Crystal	Symmetry	System	Functional	Remark	Energy of formation [eV/atom]
SrGa4O7	C2/c	-	SevenNet-0 (machine-learned potential)	-	-2.1
F18 Li6 Si1 Sn2	P3	-	hybrid DFT (HSE06)	-	-3.0
Bi1 Cu2 O4	I4_1/a	-	DFT (PBEsol)	-	-0.9
Hf1 S1 Se3 Zr1	Cm	-	r²SCAN+D3(BJ)	-	-1.6
As1 Cu1 Se2	Pnma	free-standing 2D crystal, thickness 1 layer	optB86b-vdW	doubtful: it includes the strain energy of another functional's geometry	0.0
Pt1 Se6 Sn2	R-3	-	r²SCAN+rVV10	-	-0.5
Co3 Ge1 Ni3 Si5	Pmm2	-	DFT (LDA)	doubtful: it includes the strain energy of another functional's geometry	-0.5
Ba1 Ca1 Te4	P4/nbm	-	DFT (r2SCAN)	-	-1.3